Computed values

## rhombohedral lanthanum aluminum oxide, nearest-neighbor Mg_Al–Ca_La pair, charge-state-specific ground-state geometry
DD-r²SCAN results
remark: rough, as the host's stress is far from linear; the pair may not be bound; not checked against measurements
pressure coefficient of the transition level's height above the valence band (0/-2): -6 meV/GPa
pressure coefficient of the transition level's depth below the conduction band (0/-2): -3 meV/GPa

## alpha-quartz germanium oxide in P3_121, no. 152, nearest-neighbor N_O–Al_Ge pair, charge-state-specific ground-state geometry
DFT (r2SCAN) results
remark: depends on the cell's size; its two charges lie on unlike sites or axes; not checked against measurements
pressure coefficient of the transition level's height above the valence band (+1/0): 58 meV/GPa
pressure coefficient of the transition level's depth below the conduction band (+1/0): -16 meV/GPa

## α-quartz silicon dioxide, nearest-neighbor N_O–Mg_Si pair, charge-state-specific ground-state geometry
DFT (r2SCAN) results
remark: depends on the cell's size; its two charges lie on unlike sites or axes; not checked against measurements
pressure coefficient of the transition level's height above the valence band (+1/0): 14 meV/GPa
pressure coefficient of the transition level's depth below the conduction band (+1/0): 79 meV/GPa